First-principles data

| Formula | Symmetry | Case | Theory | Result | measured |
|---|---|---|---|---|---|
| CaMg₂Se₃ | P3̄m1 | temperature: 300, grain: 20 | r²SCAN+rVV10 | maximum directional lattice thermal conductivity at room temperature from the Boltzmann transport equation with r2SCAN 6.39 W/(m K); lattice contribution to the thermal conductivity at room temperature (directional average, single isotope per element, r2SCAN + BTE) 6.03 W/(m K); 4-phonon to total scattering rate ratio for heat-carrying modes (phonon BTE, r2SCAN, 300 K) 11.3 %; phonon mean free path at which the normalized cumulative κ_L reaches 0.5 (BTE with r2SCAN, T = 300 K) 19.1 nm; lattice thermal conductivity along the a axis at room temperature from the Boltzmann transport equation with r2SCAN 5.55 W/(m K); b-axis κ_l at room temperature obtained by solving the BTE with the r²SCAN functional 5.55 W/(m K) | - |
| AlSbTe | Pnma | temperature: 300 | DFT-r2SCAN | maximum directional lattice thermal conductivity at room temperature from the Boltzmann transport equation with r2SCAN 11.62 W/(m K); lattice contribution to the thermal conductivity at room temperature (directional average, single isotope per element, r2SCAN + BTE) 6.41 W/(m K); 4-phonon to total scattering rate ratio for heat-carrying modes (phonon BTE, r2SCAN, 300 K) 9.0 %; phonon mean free path at which the normalized cumulative κ_L reaches 0.5 (BTE with r2SCAN, T = 300 K) 45.3 nm; lattice thermal conductivity along the a axis at room temperature from the Boltzmann transport equation with r2SCAN 4.25 W/(m K); b-axis κ_l at room temperature obtained by solving the BTE with the r²SCAN functional 11.62 W/(m K) | - |
| YAgMgTe₃ | R3m | temperature: 300 | DFT-r2SCAN | maximum directional lattice thermal conductivity at room temperature from the Boltzmann transport equation with r2SCAN 1.51 W/(m K); lattice contribution to the thermal conductivity at room temperature (directional average, single isotope per element, r2SCAN + BTE) 1.34 W/(m K); 4-phonon to total scattering rate ratio for heat-carrying modes (phonon BTE, r2SCAN, 300 K) 28.6 %; phonon mean free path at which the normalized cumulative κ_L reaches 0.5 (BTE with r2SCAN, T = 300 K) 47.1 nm; lattice thermal conductivity along the a axis at room temperature from the Boltzmann transport equation with r2SCAN 1.51 W/(m K); b-axis κ_l at room temperature obtained by solving the BTE with the r²SCAN functional 1.51 W/(m K) | - |
| Cu₂BeSiS₄ | Pmn2₁ | temperature: 300 | DFT-r2SCAN | maximum directional lattice thermal conductivity at room temperature from the Boltzmann transport equation with r2SCAN 10.58 W/(m K); lattice contribution to the thermal conductivity at room temperature (directional average, single isotope per element, r2SCAN + BTE) 9.71 W/(m K); 4-phonon to total scattering rate ratio for heat-carrying modes (phonon BTE, r2SCAN, 300 K) 11.4 %; phonon mean free path at which the normalized cumulative κ_L reaches 0.5 (BTE with r2SCAN, T = 300 K) 225.1 nm; lattice thermal conductivity along the a axis at room temperature from the Boltzmann transport equation with r2SCAN 10.58 W/(m K); b-axis κ_l at room temperature obtained by solving the BTE with the r²SCAN functional 8.37 W/(m K) | - |
| PdPtS₂ | Pmmm | temperature: 300 | DFT-r2SCAN | maximum directional lattice thermal conductivity at room temperature from the Boltzmann transport equation with r2SCAN 67.78 W/(m K); lattice contribution to the thermal conductivity at room temperature (directional average, single isotope per element, r2SCAN + BTE) 55.52 W/(m K); four-phonon contribution to the total scattering rate of heat-carrying phonons at room temperature (r2SCAN) 9 %; phonon mean free path at which the normalized cumulative κ_L reaches 0.5 (BTE with r2SCAN, T = 300 K) 145.1 nm; lattice thermal conductivity along the a axis at room temperature from the Boltzmann transport equation with r2SCAN 43.71 W/(m K); b-axis κ_l at room temperature obtained by solving the BTE with the r²SCAN functional 67.78 W/(m K) | - |
| InSiAsO₆ | P2/m | temperature: 300 | DFT-r2SCAN | maximum directional lattice thermal conductivity at room temperature from the Boltzmann transport equation with r2SCAN 21.63 W/(m K); lattice contribution to the thermal conductivity at room temperature (directional average, single isotope per element, r2SCAN + BTE) 19.60 W/(m K); 4-phonon to total scattering rate ratio for heat-carrying modes (phonon BTE, r2SCAN, 300 K) 3.2 %; phonon mean free path at which the normalized cumulative κ_L reaches 0.5 (BTE with r2SCAN, T = 300 K) 77.7 nm; lattice thermal conductivity along the a axis at room temperature from the Boltzmann transport equation with r2SCAN 21.63 W/(m K); b-axis κ_l at room temperature obtained by solving the BTE with the r²SCAN functional 19.56 W/(m K) | - |
| Se₂S | P2₁/c | temperature: 300 | r²SCAN+rVV10 | maximum directional lattice thermal conductivity at room temperature from the Boltzmann transport equation with r2SCAN 1.64 W/(m K); lattice contribution to the thermal conductivity at room temperature (directional average, single isotope per element, r2SCAN + BTE) 0.76 W/(m K); 4-phonon to total scattering rate ratio for heat-carrying modes (phonon BTE, r2SCAN, 300 K) 31.4 %; phonon mean free path at which the normalized cumulative κ_L reaches 0.5 (BTE with r2SCAN, T = 300 K) 3.0 nm | - |
| HgCd2ZnSe4 | I-42m | temperature: 300 | r²SCAN+rVV10 | maximum directional lattice thermal conductivity at room temperature from the Boltzmann transport equation with r2SCAN 1.34 W/(m K); lattice contribution to the thermal conductivity at room temperature (directional average, single isotope per element, r2SCAN + BTE) 1.35 W/(m K); relative weight of four-phonon processes in the scattering of heat-conducting phonons at room temperature from r2SCAN with van der Waals interactions 37 %; phonon mean free path at which the normalized cumulative κ_L reaches 0.5 (BTE with r2SCAN, T = 300 K) 16.3 nm; lattice thermal conductivity along the a axis at room temperature from the Boltzmann transport equation with r2SCAN 1.34 W/(m K); b-axis κ_l at room temperature obtained by solving the BTE with the r²SCAN functional 1.34 W/(m K) | - |
| Zn2Si2As3P | C2 | - | DFT-r2SCAN | maximum directional lattice thermal conductivity at room temperature from the Boltzmann transport equation with r2SCAN 21.96 W/(m K) | - |
| Cs₃CdGaS₄ | P2₁2₁2₁ | temperature: 300 | DFT-r2SCAN | maximum directional lattice thermal conductivity at room temperature from the Boltzmann transport equation with r2SCAN 0.48 W/(m K); lattice contribution to the thermal conductivity at room temperature (directional average, single isotope per element, r2SCAN + BTE) 0.33 W/(m K); 4-phonon to total scattering rate ratio for heat-carrying modes (phonon BTE, r2SCAN, 300 K) 13.1 %; phonon mean free path at which the normalized cumulative κ_L reaches 0.5 (BTE with r2SCAN, T = 300 K) 4.9 nm; lattice thermal conductivity along the a axis at room temperature from the Boltzmann transport equation with r2SCAN 0.24 W/(m K); b-axis κ_l at room temperature obtained by solving the BTE with the r²SCAN functional 0.48 W/(m K) | - |
| Cs₄ZnGa₂SnTe₈ | Cc | temperature: 300 | DFT-r2SCAN | maximum directional lattice thermal conductivity at room temperature from the Boltzmann transport equation with r2SCAN 0.30 W/(m K); lattice contribution to the thermal conductivity at room temperature (directional average, single isotope per element, r2SCAN + BTE) 0.25 W/(m K); 4-phonon to total scattering rate ratio for heat-carrying modes (phonon BTE, r2SCAN, 300 K) 21.6 %; phonon mean free path at which the normalized cumulative κ_L reaches 0.5 (BTE with r2SCAN, T = 300 K) 13.5 nm; lattice thermal conductivity along the a axis at room temperature from the Boltzmann transport equation with r2SCAN 0.30 W/(m K); b-axis κ_l at room temperature obtained by solving the BTE with the r²SCAN functional 0.29 W/(m K) | - |
| Ca₂CdBi₂ | Pnma | - | r²SCAN+rVV10 | maximum directional lattice thermal conductivity at room temperature from the Boltzmann transport equation with r2SCAN 0.99 W/(m K) | - |
| ZrGe2O6 | P-31m | temperature: 300 | DFT-r2SCAN | maximum directional lattice thermal conductivity at room temperature from the Boltzmann transport equation with r2SCAN 17.77 W/(m K); lattice contribution to the thermal conductivity at room temperature (directional average, single isotope per element, r2SCAN + BTE) 17.58 W/(m K); 4-phonon to total scattering rate ratio for heat-carrying modes (phonon BTE, r2SCAN, 300 K) 2.0 %; phonon mean free path at which the normalized cumulative κ_L reaches 0.5 (BTE with r2SCAN, T = 300 K) 54.0 nm; lattice thermal conductivity along the a axis at room temperature from the Boltzmann transport equation with r2SCAN 17.77 W/(m K); b-axis κ_l at room temperature obtained by solving the BTE with the r²SCAN functional 17.77 W/(m K) | - |
| ZnBe₂O₃ | Imm2 | temperature: 300 | DFT-r2SCAN | maximum directional lattice thermal conductivity at room temperature from the Boltzmann transport equation with r2SCAN 53.18 W/(m K); lattice contribution to the thermal conductivity at room temperature (directional average, single isotope per element, r2SCAN + BTE) 45.36 W/(m K); 4-phonon to total scattering rate ratio for heat-carrying modes (phonon BTE, r2SCAN, 300 K) 3.9 %; phonon mean free path at which the normalized cumulative κ_L reaches 0.5 (BTE with r2SCAN, T = 300 K) 147.1 nm; lattice thermal conductivity along the a axis at room temperature from the Boltzmann transport equation with r2SCAN 37.92 W/(m K); b-axis κ_l at room temperature obtained by solving the BTE with the r²SCAN functional 53.18 W/(m K) | - |
| jadeite (NaAlSi2O6) | C2/c | temperature: 300 | DFT-r2SCAN | maximum directional lattice thermal conductivity at room temperature from the Boltzmann transport equation with r2SCAN 12.35 W/(m K); lattice contribution to the thermal conductivity at room temperature (directional average, single isotope per element, r2SCAN + BTE) 9.64 W/(m K); 4-phonon to total scattering rate ratio for heat-carrying modes (phonon BTE, r2SCAN, 300 K) 7.3 %; phonon mean free path at which the normalized cumulative κ_L reaches 0.5 (BTE with r2SCAN, T = 300 K) 38.4 nm; lattice thermal conductivity along the a axis at room temperature from the Boltzmann transport equation with r2SCAN 8.23 W/(m K); b-axis κ_l at room temperature obtained by solving the BTE with the r²SCAN functional 8.27 W/(m K) | thermal conductivity = 5.6 W/(m K) (jadeite, 298 K, average of literature measurements, mostly 20-35 C) |
| Ga₂Se₃ (gallium(III) selenide) | C2/m | temperature: 300 | r²SCAN+rVV10 | maximum directional lattice thermal conductivity at room temperature from the Boltzmann transport equation with r2SCAN 3.72 W/(m K); lattice contribution to the thermal conductivity at room temperature (directional average, single isotope per element, r2SCAN + BTE) 2.62 W/(m K); 4-phonon to total scattering rate ratio for heat-carrying modes (phonon BTE, r2SCAN, 300 K) 10.5 %; phonon mean free path at which the normalized cumulative κ_L reaches 0.5 (BTE with r2SCAN, T = 300 K) 38.3 nm; lattice thermal conductivity along the a axis at room temperature from the Boltzmann transport equation with r2SCAN 3.71 W/(m K); b-axis κ_l at room temperature obtained by solving the BTE with the r²SCAN functional 3.31 W/(m K) | Ga2Se3 (defect zinc blende, F-43m): thermal conductivity = 0.51 W/(m K) (lattice part) |